Simulation summary

Q: What does ωB97M-V/SMD//B3LYP-D4 with no outer waters give for the aqueous half-reaction [TiOCl2(OH)(H2O)2]⁻ + H⁺ + e⁻ ⇌ [TiCl2(OH)2(H2O)2]⁻ (remark: this method missed its lab check; the method's mean absolute error on like measurements is 0.49 V)?
A: The standard reduction potential vs. SHE is -0.08 V.

Task: estimate the r2SCAN+rVV10 result for the band of the antisymmetric C-H stretch of CH3 bonded to Pt (6 modes per cell) at the reacting site after the step Pt(MeCp)Me3 → C9H15Pt* + H* (Pt(MeCp)Me3 dissociates at a C-H bond of the ring's methyl) on ruthenium(0001) carrying a quarter monolayer of oxygen in hcp hollows, (2×2) (1.0 nm² cell) (remark: such values missed their lab check in r2SCAN+rVV10; the product may have lower forms).
Answer: harmonic wavenumber of the lowest mode in the band 3087 cm-1 and max. harmonic freq. in the band 3129 cm-1

Task: estimate the r2SCAN+rVV10 result for the ligand transfer Cl* + CH3COOH → CH3COO* + HCl, which hands CH3COO to a top Cu atom (originally bonded to 3 Cl) on (110) CuCl surface (1.60 nm² cell) (remark: the ligand ends on another atom; the product has a lower form; the whole slab distorted, so it may not be the real surface).
Answer: ZPE correction to the reaction energy (separated reactants → separated products) -0.14 eV

Q: What does r2SCAN on r2SCAN+rVV10 geometries give for a C atom (bonded to N and 3 C) of intact adsorbed Ta(NtBu)(NEt2)3 on bare alpha-Al2O3 (0001) (coverage 0.73 per nm²) (remark: partly dissociated, with a bond stretched by over 18%)?
A: The ground-state QTAIM charge of C is 0.46 e, the Bader charge on C in the core-hole state, including the charge of the hole is -0.63 e and the extra electrons in the adsorbate's Bader volumes with the core hole relative to the ground state (overestimate of charge transfer) is 0.14.

Task: estimate the r2SCAN result for Ga on Ge's site next to interstitial Li in diamond-cubic Ge [Fd-3m] (at the measured lattice, charge 0) (remark: such values missed their lab check; one k-point can split like atoms by about 0.3 eV).
Answer: initial-state Ge 2p core-level binding-energy shift relative to the perfect crystal, averaged over 3 atoms 2.3 Å from the defect center -0.23 eV, initial-state Ge 2p core-level binding-energy shift relative to the perfect crystal, averaged over 3 atoms 3.2 Å from the defect center 0.10 eV, initial-state Ge 2p core-level binding energy shift relative to the pristine crystal for an atom 3.6 Å from the defect center -0.32 eV, initial-state Ge 2p core-level binding-energy shift relative to the perfect crystal, averaged over 3 atoms 3.8 Å from the defect center 0.12 eV, initial-state Ge 2p core-level binding energy shift relative to the pristine crystal for an atom 4.2 Å from the defect center -0.05 eV and initial-state Ge 2p core-level binding-energy shift relative to the perfect crystal, averaged over 3 atoms 5.0 Å from the defect center -0.08 eV

Q: What does HSE06 on r2SCAN geometries give for an In atom (bonded to 6 O; 3.73 Å from the defect) at an O vacancy holding one H (charge -1; as H on metal; the missing O was bonded to 3 In and 1 Ga; nearest metals Ga at 1.9 Å, In at 2.4 Å, In at 2.6 Å, In at 2.7 Å and In at 3.1 Å) in amorphous indium gallium oxide with an atomic In:Ga ratio of 1:1 (remark: such values missed their lab check, which had only other elements; a learned potential made the glass; it may ionize in a larger cell; metals trap two of the electrons, and in HSE06 such forms are almost never as stable as charge +1; includes a lasting rearrangement of the glass)?
A: The QCC C_Q for In-115 is 244 MHz.

Q: What does r2SCAN give for an O atom (bonded to 3 In and 1 Ga; 3.36 Å from the defect) at an O vacancy holding two H (charge +2; as one H on metal and a hydroxyl; the missing O was bonded to 1 In and 2 Ga; nearest metals Ga at 1.8 Å, Ga at 2.0 Å, In at 2.6 Å, In at 3.3 Å and In at 3.3 Å) in amorphous In-Ga oxide (In:Ga = 2:1) (remark: not checked against measurements; a learned potential made the glass; includes a lasting rearrangement of the glass; without the cell's charged background, about 0.2 eV higher per unit of positive charge; with the core hole its sign may differ)?
A: The initial-state contribution to the O 1s binding energy shift from the average over O atoms in the defect-free film is 0.63 eV and the O 1s binding energy shift in the initial-state approximation, relative to the same atom without the defect is 0.60 eV.

Task: estimate the r2SCAN result for a Zn atom (bonded to 5 O; 3.60 Å from the defect) at an O vacancy with one H 3.4 Å away (charge -1; as H on metal; the missing O was bonded to 3 In and 1 Ga; the metals nearest to the vacant site are Ga at 1.5 Å, Zn at 1.9 Å, Ga at 2.2 Å, Zn at 3.2 Å and Ga at 3.3 Å) in glassy InGaZnO4 (remark: such values missed their lab check; a learned potential made the glass; metals trap two of the electrons, and in HSE06 such forms are almost never as stable as charge +1).
Answer: ⁶⁷Zn quadrupole coupling constant (C_Q) 17.7 MHz and η (EFG) 0.31